crystal  symmetry  case  method  remark  harmonic vibrational frequency [cm-1]
hexagonal La2O3  P-3m1, no. 164  N substituting for O neighboring a La vacancy defect, charge +1, at a 4-fold site of O, C1 symmetry, local vibrational mode: the highest of 3  HSE06 at r²SCAN's lattice  its lab check passed, but had no case like this  1121